1. Y2TeS [R-3m]: HSE theoretical band gap with spin-orbit coupling 0.00 eV